DFT results

- the gas-phase dissociative electron attachment e⁻ + AuMe → Au⁻ + CH3: PBE0-D3(BJ)//ωB97X-D3(BJ) (remark: not checked against measurements) thermochemical threshold Eth(0 K) 0.51 eV